Calculations on ScHfN2 [P4/mmm] with PBEsol+SOC yield a resistivity temperature coefficient α at room temperature of 0.48 % per K, a specific electrical resistance at 77 K of 0.67 μΩ cm, a resistivity of a 8 nm nanowire along the most favorable of the three axes at room temperature of 18 μΩ cm, a 300 K current-weighted mean free path of conduction electrons of 12 nm, a Drude lifetime τ_D at room temperature of 11 fs and a Wiedemann–Franz estimate of κ_e at room temperature of 79 W m⁻¹ K⁻¹.

With PBEsol+SOC, we obtain for tetragonal Ir2ZrIn [I4/mmm] a resistivity temperature coefficient α at room temperature of 0.35 % per K, a specific electrical resistance at 77 K of 1.8 μΩ cm, a resistivity of a 8 nm nanowire along the most favorable of the three axes at room temperature of 6.4 μΩ cm, a 300 K current-weighted mean free path of conduction electrons of 16 nm, a Drude lifetime τ_D at room temperature of 20 fs and a Wiedemann–Franz estimate of κ_e at room temperature of 76 W m⁻¹ K⁻¹.

Calculations on cubic BaPtSn [P2_13] with PBEsol+SOC yield a resistivity temperature coefficient α at room temperature of 0.34 % per K, a specific electrical resistance at 77 K of 11 μΩ cm, a resistivity of a 8 nm nanowire along the most favorable of the three axes at room temperature of 99 μΩ cm, a 300 K current-weighted mean free path of conduction electrons of 12 nm, a Drude lifetime τ_D at room temperature of 23 fs and a Wiedemann–Franz estimate of κ_e at room temperature of 15 W m⁻¹ K⁻¹.

Calculations on cubic CaCu4In [F-43m] with r2SCAN meta-GGA yield a resistivity temperature coefficient α at room temperature of 0.36 % per K, a specific electrical resistance at 77 K of 2.5 μΩ cm, a resistivity of a 8 nm nanowire along the most favorable of the three axes at room temperature of 28 μΩ cm, a 300 K current-weighted mean free path of conduction electrons of 9.2 nm, a Drude lifetime τ_D at room temperature of 13 fs and a Wiedemann–Franz estimate of κ_e at room temperature of 51 W m⁻¹ K⁻¹.

With DFT (PBEsol), we obtain for RhSe2 [Pnma] a resistivity temperature coefficient α at room temperature of 0.36 % per K, a specific electrical resistance at 77 K of 16 μΩ cm, a resistivity of a 8 nm nanowire along the most favorable of the three axes at room temperature of 140 μΩ cm, a 300 K current-weighted mean free path of conduction electrons of 5.4 nm, a Drude lifetime τ_D at room temperature of 18 fs and a Wiedemann–Franz estimate of κ_e at room temperature of 7.0 W m⁻¹ K⁻¹.

With r2SCAN meta-GGA, we obtain for hexagonal YMgAl [P-62m] a resistivity temperature coefficient α at room temperature of 0.37 % per K, a specific electrical resistance at 77 K of 5.2 μΩ cm, a 300 K current-weighted mean free path of conduction electrons of 21 nm, a Drude lifetime τ_D at room temperature of 42 fs, a Wiedemann–Franz estimate of κ_e at room temperature of 21 W m⁻¹ K⁻¹ and a plasma energy ħω_p of 1.8 eV.

Calculations on Li3Pb [Fm-3m] with r2SCAN meta-GGA yield a resistivity temperature coefficient α at room temperature of 0.37 % per K, a specific electrical resistance at 77 K of 2.6 μΩ cm, a resistivity of a 8 nm nanowire along the most favorable of the three axes at room temperature of 31 μΩ cm, a 300 K current-weighted mean free path of conduction electrons of 9.0 nm, a Drude lifetime τ_D at room temperature of 9.2 fs and a Wiedemann–Franz estimate of κ_e at room temperature of 47 W m⁻¹ K⁻¹.

Calculations on AlB2-type TaB2 with r2SCAN meta-GGA yield a resistivity temperature coefficient α at room temperature of 0.41 % per K, a specific electrical resistance at 77 K of 1.8 μΩ cm, a resistivity of a 8 nm nanowire along the most favorable of the three axes at room temperature of 19 μΩ cm, a 300 K current-weighted mean free path of conduction electrons of 5.6 nm, a Drude lifetime τ_D at room temperature of 4.7 fs and a Wiedemann–Franz estimate of κ_e at room temperature of 62 W m⁻¹ K⁻¹.